Computed values

At the MACE-MPA-0 (machine-learned potential) level, PtAuAg2 [Pmm2] shows a volume of 17.2 Å³/atom.
At the GGA-PBEsol level, Ni3CuAl3 (11-20) [R3m] (5.3 Å thick layer) shows a WF of 4.42 eV.
At the LDA level, neutral Cu_Ir in IrAgCu6 [P4/mmm] (32-site supercell) shows a mean density of states in a window of roughly ±0.4 eV centred on E_F of 0.483 states/eV per atom.
According to MACE-MPA-0 (machine-learned potential), neutral V_Cu in AgCu2I4 [P-42m] (vs. pure elements, 28 atoms/cell) has an E_f of 0.79 eV.
At the optB86b-vdW level, A-type yttrium sesquioxide (10-11) [P-3m1] (22.1 Å thick layer) shows a conduction band minimum below the vacuum level of 1.91 eV. As measured, Y2O3 (Ia-3) has an electron affinity of 1.84 eV.
According to LDA, the (001) surface of MgSnSi2O6 [C2/c] (10.3 Å film) has a conduction band minimum below the vacuum level of 3.12 eV.
According to GGA-PBEsol, RbTeS2 [P1] has a shear modulus (VRH average) of 6.55 GPa, a Young's modulus (Voigt–Reuss–Hill average) of 17.12 GPa, a maximum zone-centre vibrational frequency of the computational cell of 461.1 1/cm, a Poisson's ratio ν_H in the Hill approximation of 0.306, a longitudinal sound speed in the polycrystalline material of 2.558 km s⁻¹ and a transverse acoustic velocity v_T in polycrystalline form of 1.351 km s⁻¹.
According to MEAM (force field), TiNi3Al6 [Amm2] has a volume of 14.0 Å³/atom.